Simulation summary

CaAu2GaAl [P4/nmm] by GGA-PBEsol → atomic volume 20 Å³/atom
CaMgAu2 (11-20) [R-3m], 9.3 Å film by r²SCAN → mean nearest-neighbour (NN) spacing 2.821 Å, height difference between the highest and lowest nuclei in the film 6.925 Å, minimum interatomic distance 2.724 Å
ZrTiN2 [P-3m1], (10-10) surface, 3.6 Å film by r²SCAN → density of electronic states g(E) within roughly 0.2 eV on either side of the Fermi level 0.600 states/eV per atom
Bi4Sb2SeTe8, sheet by PBEsol+D3(BJ) → electron affinity χ 4.6 eV
Ti5Sn3 [P63/mcm], Ti-site Si (8-fold site), 1 in 20 by r²SCAN → a-axis length 8.061 Å, unit-cell edge length c 5.379 Å, avg. dopant–NN distance (8 neighbors) 2.777 Å, lattice volume change on a per-atom basis -0.330 %
BeCu2Br4 (100) [I-42m], 8.4 Å film by r2SCAN+SOC (remark: doubtful: it includes the strain energy of another functional's geometry) → γ_surf 0.1 J/m²
HfTi2Se (110) [Cmcm], 9.9 Å film by r²SCAN → mean nearest-neighbour (NN) spacing 2.589 Å, height difference between the highest and lowest nuclei in the film 8.755 Å, minimum interatomic distance 2.468 Å
Sr2ScSbO6, (010) film, about 11 Å thick, with S for the outermost O by HSE → electron affinity χ 4.9 eV